Simulation summary

Formula; Space group; System; Method; Remark; CBM depth below vacuum [eV]
S3Sb4Se3; Pmn2_1; two-dimensional (2D) nanosheet, 1L; PBE+D3; doubtful; 4.3